Computed values

hexagonal Cu2Au7 [P-62m], Hg atom occupying an Au lattice site (12-fold site), 1 in 21 by PBEsol => average DOS within approximately ±0.4 eV of the Fermi level 0.313 states/eV per atom
orthorhombic GaAuBa3 [Fmmm] by vdW-DF3-opt2 => average DOS within approximately ±0.4 eV of the Fermi level 0.855 states/eV per atom
trigonal Sn2GaTi6 [P31m], neutral H at an interstitial site, 27-atom cell by HSE12s => average DOS within approximately ±0.4 eV of the Fermi level 0.564 states/eV per atom
Sc4C2SSe [P-6m2], N substituting for C, 1 in 8 by HSE06 => average DOS within approximately ±0.4 eV of the Fermi level 0.126 states/eV per atom
hexagonal MoNbCN [P-6m2], neutral C antisite on the N site, 32-atom cell by r2SCAN+SOC => average DOS within approximately ±0.4 eV of the Fermi level 0.377 states/eV per atom
La2NiAl4Ge2 [I4/mmm], Y substituting for La, 1 in 8 by r²SCAN => average DOS within approximately ±0.4 eV of the Fermi level 0.403 states/eV per atom
Y5SnS4 [I4/m], Se substituting for S, 1 in 12 by HSE06 => average DOS within approximately ±0.4 eV of the Fermi level 0.337 states/eV per atom
orthorhombic Ag2ZrSi2 [Fmmm] by r²SCAN => average DOS within approximately ±0.4 eV of the Fermi level 0.296 states/eV per atom
tetragonal Al4Ga3ZnCa2 [P-4m2] by HSE06 => average DOS within approximately ±0.4 eV of the Fermi level 0.202 states/eV per atom
tetragonal Bi3Pd4 [I4/mmm] by HISS => average DOS within approximately ±0.4 eV of the Fermi level 0.268 states/eV per atom
4Hb-tantalum diselenide [P6_3/mmc], Y atom occupying a Ta lattice site (site 2 of 2), 1 in 12 by r²SCAN => average DOS within approximately ±0.4 eV of the Fermi level 0.509 states/eV per atom
α-Ti3C2Si, Al atom occupying a Ti lattice site (6-fold site), 1 in 24 by HSE12s => average DOS within approximately ±0.4 eV of the Fermi level 0.248 states/eV per atom
Ti5Se4 [I4/m] by AM05 => average DOS within approximately ±0.4 eV of the Fermi level 0.789 states/eV per atom
trigonal YSr2S3 [P-3m1], neutral Y vacancy, 24-atom cell by SOGGA => average DOS within approximately ±0.4 eV of the Fermi level 0.170 states/eV per atom
tetragonal BiY2O2 [I4/mmm], Ta atom occupying a Bi lattice site, 1 in 5 by mTASK => average DOS within approximately ±0.4 eV of the Fermi level 0.283 states/eV per atom
rhombohedral La8GeTe4S3 [R-3m], neutral La vacancy (next to 3 S and 3 Te), 32-atom cell by PBEsol => average DOS within approximately ±0.4 eV of the Fermi level 0.448 states/eV per atom
Ti4C2AsSe [P-6m2], neutral Se interstitial, 32-atom cell by r²SCAN => average DOS within approximately ±0.4 eV of the Fermi level 0.372 states/eV per atom
monoclinic TiNb2C3 [C2/m], O atom occupying a C lattice site (site 1 of 2), 1 in 18 by r2SCAN+rVV10 => average DOS within approximately ±0.4 eV of the Fermi level 0.302 states/eV per atom
tetragonal Mo5Ti2Ta [P4_2/mmc] by PBEsol => average DOS within approximately ±0.4 eV of the Fermi level 0.983 states/eV per atom, arithmetic mean of the Voigt and Reuss shear moduli 60.45 GPa, Young's modulus E in the Hill approximation 166.4 GPa, elastic tensor component C11 347.6 GPa, elastic tensor component C12 165.5 GPa, elastic tensor component C13 163.0 GPa
hexagonal Mo5W2C7 [P-6m2], Si atom occupying a C lattice site (site 2 of 4), 14.3% Si by r2SCAN+SOC => average DOS within approximately ±0.4 eV of the Fermi level 0.308 states/eV per atom
tetragonal In2AuSrGe [I4mm], Hf atom occupying a Sr lattice site, 1 in 5 by LDA => average DOS within approximately ±0.4 eV of the Fermi level 0.375 states/eV per atom
hexagonal GaTi4C3 [P6_3/mmc], N atom occupying a C lattice site (site 2 of 2), 5.56% N by HSE06 => average DOS within approximately ±0.4 eV of the Fermi level 0.197 states/eV per atom
orthorhombic MoWCr2C4 [Pmm2], Mn atom occupying a Cr lattice site (site 2 of 2), 1 in 8 by PBEsol => average DOS within approximately ±0.4 eV of the Fermi level 0.284 states/eV per atom
orthorhombic Mo2WHfSi8 [Cmmm], neutral Si vacancy (next to 4 Mo, 5 Si and 1 W), 24-atom cell by SOGGA => average DOS within approximately ±0.4 eV of the Fermi level 0.424 states/eV per atom
NbSi7C8 [P-4m2], neutral Nb vacancy, 64-atom cell by optB88-vdW => average DOS within approximately ±0.4 eV of the Fermi level 0.139 states/eV per atom
triclinic TiZrTe3 [P-1], Br atom occupying a Te lattice site (4-fold site), 1 in 18 by HISS => average DOS within approximately ±0.4 eV of the Fermi level 0.370 states/eV per atom
tetragonal Ni3RhLa2Si4 [P-4m2], neutral Si vacancy (site 1 of 3), 30-atom cell by GAM => average DOS within approximately ±0.4 eV of the Fermi level 0.694 states/eV per atom
cubic IrMoTiZr [F-43m], neutral Mo antisite on the Ir site, 32-atom cell by HISS => average DOS within approximately ±0.4 eV of the Fermi level 0.592 states/eV per atom
cubic CaBa7 [Fm-3m] by rev-vdW-DF2 => average DOS within approximately ±0.4 eV of the Fermi level 1.563 states/eV per atom
TaSi2 [P3212], Sb substituting for Si, 1 in 18 by r²SCAN => average DOS within approximately ±0.4 eV of the Fermi level 0.284 states/eV per atom
tetragonal Rh2MgSi [P4/mmm], neutral Rh antisite on the Si site, 32-atom cell by HSE06 (remark: doubtful: a missing or small moment may come from starting with too little spin, or none) => average DOS within approximately ±0.4 eV of the Fermi level 0.279 states/eV per atom
orthorhombic CrZrHf2N4 [Pmmm] by TM => average DOS within approximately ±0.4 eV of the Fermi level 0.345 states/eV per atom, near-E_F spin polarization 5.96 %, largest local magnetic moment (spin contribution) 2.618 μ_B